Computed values

Within non-SCC DFTB (tight binding), beta-silicon carbide is found to have an energy relative to the P3m1 phase of -6.78 meV/atom.